Simulation summary

TiCr<sub>2</sub>Ag<sub>9</sub> [P4/mmm, no. 123] | r2SCAN meta-GGA | heat of formation 0.18 eV atom⁻¹
VAu2 [Immm] | PET-OMat-S (machine-learned potential) (remark: not the ground state; doubtful: it relaxed to a cell whose proportions differ from the given one's by over 8%) | heat of formation -0.02 eV atom⁻¹
Hf<sub>3</sub>Co<sub>2</sub>Pd<sub>2</sub>Si<sub>5</sub> [Pmm2, no. 25] | r2SCAN meta-GGA | heat of formation -0.57 eV atom⁻¹
Ca<sub>2</sub>LaAg<sub>2</sub>Al<sub>7</sub> [R-3m, no. 166] | r2SCAN meta-GGA | heat of formation -0.39 eV atom⁻¹
La<sub>3</sub>TiSb<sub>5</sub> [P6<sub>3</sub>/mcm, no. 193] | PET-OMat-S (machine-learned potential) | heat of formation -1.01 eV atom⁻¹
Zr<sub>4</sub>Ga<sub>2</sub>S [C2/m, no. 12] | r2SCAN meta-GGA | heat of formation -0.96 eV atom⁻¹
C<sub>26</sub>H<sub>16</sub>Te<sub>2</sub> [P2<sub>1</sub>/c, no. 14] | DFT-LDA (remark: doubtful: it includes the strain energy of another functional's geometry) | heat of formation 0.09 eV atom⁻¹
SrMg2F6 [C2/m] | DFT (PBEsol) | heat of formation -3.64 eV atom⁻¹
Ca<sub>2</sub>TaPt<sub>4</sub>Si<sub>3</sub> [P-4m2, no. 115] | optB86b-vdW (remark: doubtful: it includes the strain energy of another functional's geometry) | heat of formation -0.85 eV atom⁻¹
BaCrF<sub>6</sub> [Fm-3m, no. 225] | SCAN (remark: doubtful: it includes the strain energy of another functional's geometry) | heat of formation -3.30 eV atom⁻¹
TaNbCo4 [P-6m2] | DFT (PBEsol) | heat of formation -0.23 eV atom⁻¹
Ca<sub>4</sub>RhGa<sub>3</sub> [Pmm2, no. 25] | DFT (PBEsol) | heat of formation -0.47 eV atom⁻¹
HfTaAl [P63/mmc] | DFT (PBEsol) | heat of formation -0.24 eV atom⁻¹
Sc4AgMg2In [R-3m] | DFT (PBEsol) | heat of formation -0.23 eV atom⁻¹
Zn<sub>2</sub>PN<sub>3</sub> [Cmce, no. 64] | PBEsol+D3(BJ) (remark: doubtful: it includes the strain energy of another functional's geometry) | heat of formation -0.26 eV atom⁻¹
Sc3Sb2Te [P63/mmc] | DFT (PBEsol) | heat of formation -1.09 eV atom⁻¹
Sn<sub>3</sub>SSe<sub>3</sub>Te<sub>2</sub> [P3m1, no. 156], P3m1 order with 0% unlike pairs | DFT-LDA (remark: doubtful: it includes the strain energy of another functional's geometry) | heat of formation -0.24 eV atom⁻¹
Sr<sub>3</sub>Cu<sub>2</sub>Zn<sub>2</sub>As<sub>4</sub> [P-3m1, no. 164] | HSE06 hybrid DFT (remark: doubtful: it includes the strain energy of another functional's geometry) | heat of formation -0.88 eV atom⁻¹
CaW<sub>2</sub>O<sub>6</sub> [P-31m, no. 162] | DFT (PBEsol) | heat of formation -2.32 eV atom⁻¹
LaLiIn<sub>5</sub> [P4/mmm, no. 123] | HSE06 hybrid DFT | heat of formation -0.41 eV atom⁻¹
FeNb<sub>2</sub>Ga<sub>2</sub> [P4/mbm, no. 127] | optB88-vdW (remark: doubtful: it includes the strain energy of another functional's geometry) | heat of formation -0.15 eV atom⁻¹
Ti<sub>5</sub>W<sub>3</sub>C<sub>2</sub>N<sub>2</sub> [C2, no. 5] | r2SCAN meta-GGA | heat of formation -0.77 eV atom⁻¹
TaMnSe<sub>5</sub> [P2<sub>1</sub>/m, no. 11] | HSE06 hybrid DFT (remark: not the ground state; doubtful: it includes the strain energy of another functional's geometry) | heat of formation -0.67 eV atom⁻¹
AgIn4AlSe8 [P-42m] | MS2 | heat of formation -0.56 eV atom⁻¹
Pd6BBi2 [Fm-3m] | PET-OMat-S (machine-learned potential) | heat of formation -0.25 eV atom⁻¹
AgGaTe<sub>2</sub> [I4/mcm, no. 140] | HSE06 hybrid DFT (remark: doubtful: it includes the strain energy of another functional's geometry) | heat of formation -0.18 eV atom⁻¹; vs experiment: AgGaTe2 (I-42d): formation enthalpy -140.2 kJ/mol
Au<sub>4</sub>Mn<sub>2</sub>Li<sub>3</sub> [C2/m, no. 12] | r2SCAN meta-GGA (remark: doubtful: it includes the strain energy of another functional's geometry) | heat of formation -0.35 eV atom⁻¹
Hf<sub>3</sub>O<sub>5</sub> [C2/c, no. 15] | r2SCAN meta-GGA (remark: doubtful) | heat of formation -3.40 eV atom⁻¹
PdNi [Cmcm, no. 63], spins ferromagnetic | DFT (PBEsol) | heat of formation 0.07 eV atom⁻¹
DyPo [R-3m, no. 166] | r2SCAN meta-GGA | heat of formation -1.44 eV atom⁻¹
Sc<sub>4</sub>As<sub>3</sub>N [Pm-3m, no. 221] | MS-B86bl | heat of formation -1.19 eV atom⁻¹
MoCu<sub>3</sub>RuNi<sub>3</sub> [Amm2, no. 38] | HSE06 hybrid DFT (remark: doubtful: it includes the strain energy of another functional's geometry) | heat of formation 0.18 eV atom⁻¹